DFT results

| crystal | space group | system | method | remark | result |
|---|---|---|---|---|---|
| Pt2PdFe9 | P4/mmm | - | EAM (force field) | - | volume 12 Å³ per atom |
| trigonal VSn3Se8 | P-3m1 | - | TM | - | net moment 0.1 μB per atom |
| Ge3Si4C3 | Cm | +1.5% biaxial strain in the (100) plane, other dimensions held | DFT (PBEsol) | - | density of states within about 0.2 eV of the Fermi level 0.107 states/eV per atom; energy relative to the unstrained cell 4.611 meV/atom; mean in-plane stress, positive in tension 3.451 GPa |
| tetragonal MnFe5Al6 | P4/mmm | sheared by +1.12% between the [110] and [001] axes | PBEsol+SOC | - | net moment 0.4 μB per atom |
| trigonal Co2Ga2Ge | P-3m1 | - | r2SCAN meta-GGA | - | lattice constant a 3.952 Å; lattice constant c 4.908 Å; density 8.253 g/cm³; mean distance to the nearest neighbour 2.402 Å |
| HfPdFeGa | F-43m | - | HSE06 hybrid DFT | not the ground state | net moment 0.4 μB per atom |
| orthorhombic Zr5Sb | Cmmm | - | r2SCAN meta-GGA | - | energy of formation -0.3 eV per atom |
| trigonal W2ZrS2Se4 | P3m1 | - | HSE06+D3(BJ) | - | calculated band gap 0.0 eV |
| rhombohedral LuNi4Ga2Al | R-3m | - | DFT-LDA | doubtful: it includes the strain energy of another functional's geometry | energy of formation -0.5 eV per atom |
| Sn2SSe | P4/mmm | - | DFT-LDA | - | volume 24 Å³ per atom |
| monoclinic Mn3FeB3C | Pm | +1.6% biaxial strain parallel to (001) | DFT (PBEsol) | - | volume 8 Å³ per atom |
| Mo2GaC | P-6m2 | - | HSE06 hybrid DFT | doubtful: the average over energy may be far from the value at the Fermi level itself, and can even change the other way | density of states within about 0.2 eV of the Fermi level 0.387 states/eV per atom |
| AlBSb2 | R3m | - | DFT (PBEsol) | - | volume 23 Å³ per atom |
| trigonal ZrMo2Se8 | P-3m1 | - | HSEsol | - | calculated band gap 0.5 eV |
| tetragonal BaCe4Y4 | I4/mmm | - | r2SCAN meta-GGA | - | lowest optical phonon at the zone centre (negative if imaginary) 55.69 cm⁻¹ |
| orthorhombic Pd2Pt6In | Imm2 | biaxially strained by +2.25% in the (100) plane, cell otherwise fixed | HSE06 hybrid DFT | - | calculated band gap 0.0 eV |
| rhombohedral TaVCo3Cu | R3m | - | PET-OMat-S (machine-learned potential) | - | volume 12 Å³ per atom |
| tetragonal Zr5S4 | I4/m | - | r2SCAN meta-GGA | - | density of states within about 0.2 eV of the Fermi level 0.695 states/eV per atom |
| ScNi2Pt2Au | Imm2 | +0.8% biaxial strain in the (001) plane | OFR2 | - | density of states within about 0.2 eV of the Fermi level 0.805 states/eV per atom |
| tetragonal MnNi2Ga3 | P4/mmm | keeping the MnNi2Al3 lattice | HSE06 hybrid DFT | - | calculated band gap 0.0 eV |
| Sr2Ca2SiGe | Imma | +3% biaxial strain in the (001) plane, other dimensions held | WC | - | mean electron mass 0.27 electron masses |
| tetragonal Nb7Cr | I4/mmm | - | DFT (PBEsol) | - | elastic constant C33 271.8 GPa; elastic constant C44 13.93 GPa; Poisson's ratio (Hill average) 0.434; longitudinal speed of sound in a polycrystal 5.048 km/s; transverse speed of sound in a polycrystal 1.726 km/s; elastic Debye temperature 228.7 K |
| ZnSiN2 | R-3m | on the lattice of ZnCN2 | rSCAN | - | density of states within about 0.2 eV of the Fermi level 0.116 states/eV per atom |
| orthorhombic Hf2PdP | Cmcm | - | BEEF-vdW | - | volume 19 Å³ per atom |